Within ωB97X-D3(BJ), an intermediate in the gas-phase formation of Rh(CH2CHCH2)2Cl and Ti(CH2CHCH2)Cl3 from Rh(CH2CHCH2)3 and TiCl4 via ligand exchange (singlet, with both the old and the new bonds) is found to have a Rh-C bond length (bond that breaks during the reaction) of 2.30 Å, a Rh-C MBO (bond broken on reaction) of 0.81, a Ti-Cl bond length (bond that breaks during the reaction) of 2.38 Å, a Ti-Cl MBO (bond broken on reaction) of 0.68, a Rh-Cl bond distance (bond that forms during the reaction) of 2.49 Å and a Mayer bond index of the Rh-Cl bond that the reaction creates of 0.45. the protolysis of Rh(MeCp)(C6H8) with CH3SH in the gas phase, yielding Rh(CH3S)(C6H8) + MeCpH (MeCpH: 1-methylcyclopentadiene, chd: 1,3-cyclohexadiene) was studied in ωB97X-D3(BJ), where its distance between the Rh and C atoms of the reacting bond in the first reactant equals 2.20 Å, its Mayer bond order in reactant 1 of the Rh–C bond involved in the reaction equals 1.85, its q(Rh) (Hirshfeld, reactant 1) equals 0.33 e, its reacting H-S bond distance in reactant 2 equals 1.34 Å and its H–S Mayer bond order in the second reactant (reacting bond) equals 0.98.